Simulation summary

HF on the (111) surface of molybdenum
functional: optB88-vdW//rev-vdW-DF2
remark: the same calculation in rev-vdW-DF2 missed its lab check on binding energies
harmonic free energy of adsorption at 10 Pa and 200 °C: 0.45 eV
harmonic free energy of adsorption at 10 Pa and 300 °C: 0.65 eV
harmonic free energy of adsorption at 10 Pa and 400 °C: 0.85 eV